Computed values

Formula; Symmetry; System; Theory; Net magnetic moment [μB per atom]; measured
manganese(IV) oxide (MnO2); Pa-3; spins ferromagnetic; PBE; 1.0; -
CoCu; R-3m; -; LAK; 0.9; -
MoVS4; P-6m2; +1% biaxial strain in the (0001) plane; LDA; 0.0; -
CdI2-type iron diiodide; -; -3% biaxial strain in the (0001) plane; LDA; 0.0; -
CoRh; P4/mmm; at 12 GPa; RPBE; 0.9; -
Na4CrPtF12; R-3m; -; HSE06; 0.1; -
VZr2S3Se3; P3m1; -; vdW-DF-cx; 0.1; -
CrGeTe2; Pnnm; -; PBE; 1.0; -
Co6Pd; C2/m; -3% biaxial strain in the (100) plane, other dimensions held; WC; 1.4; -
Mn2HgF6; P42/mnm; -; r2SCAN; 0.0; -
Co; Fm-3m; -; optB86b-vdW; 1.6; saturation moment per atom 1.7 μB (close-packed cubic)
WMo2VS8; P3m1; +3% uniaxial strain along [11-20], other dimensions held; PBE+D3(BJ); 0.1; -